Calculated properties

## (101)-oriented alpha-cristobalite SiO2 with 4.9 Q3 Si-OH surface sites per nm², band of the Si-O stretch of OH bonded to Si (one mode per cell) at the reacting site after the step O-Hf(C5H5)(NMe2)(OH)* + H2O → O-Hf(C5H5)(OH)2* + HNMe2 (earlier: HfCp(NMe2)3 binds at O-H and loses NMe2 as HNMe2, then H2O replaces the grafted group's NMe2 with OH, releasing HNMe2), 1.6 nm² surface cell
r²SCAN+rVV10 results
remark: not checked against measurements; the product may have lower forms
infrared intensity per cell for polarization perpendicular to the surface: 58 km/mol